Calculated properties

## 6H-CaAlSi (space group P63/mmc, No. 194), cell and coordinates from the r²SCAN meta-GGA
r2SCAN + Boltzmann transport with a constant relaxation time results
remark: this method missed its lab check on Hall coefficients for a constant mean free path; the mean Hall coefficient's sign depends on the scattering that is assumed; so anisotropic that a polycrystal's value can lie far from the mean
normal Hall coefficient at 295 K (low field along a, negative for n-type conduction): 2.63 ×10⁻¹⁰ m³/C
low-field ordinary R_H (295 K, H ∥ c): -0.801 ×10⁻¹⁰ m³/C
orientation-averaged normal Hall coefficient at 295 K (low field, negative for n-type conduction): 1.49 ×10⁻¹⁰ m³/C

## As1 Hg1 Pd5 (space group P4/mmm, No. 123), cell and coordinates from the r²SCAN meta-GGA
PBEsol + Boltzmann transport with a constant relaxation time results
remark: the same calculation in r2SCAN missed its lab check on Hall coefficients for a constant mean free path; a component's sign depends on the scattering that is assumed
normal Hall coefficient at 295 K (low field along a, negative for n-type conduction): 0.764 ×10⁻¹⁰ m³/C
low-field ordinary R_H (295 K, H ∥ c): -1.36 ×10⁻¹⁰ m³/C
orientation-averaged normal Hall coefficient at 295 K (low field, negative for n-type conduction): 0.055 ×10⁻¹⁰ m³/C